H interstitial defect in the vicinity of the monoclinic ZrO<sub>2</sub>(001)/a-SiO<sub>2</sub> interface, host a-SiO<sub>2</sub>, depth from interface 1: 0.7 Å, bonded neighbors: 1 O at q = +1, 1 Si at q = -1 | hybrid DFT (HSE06) (remark: one site in one model; its depth differs with its charge; this method missed its lab check) | trap level E<sub>t</sub>(+1/-1) above E<sub>V</sub> of monoclinic ZrO<sub>2</sub> 4.29 eV | (+1/-1) defect level below E<sub>C</sub> of monoclinic ZrO<sub>2</sub> 0.92 eV | E<sub>t</sub> − E<sub>v</sub> (+1/-1), a-SiO<sub>2</sub> 4.83 eV | separation between the amorphous SiO<sub>2</sub> conduction-band edge and the +1/-1 trap level, E<sub>C</sub> − E<sub>t</sub> 2.65 eV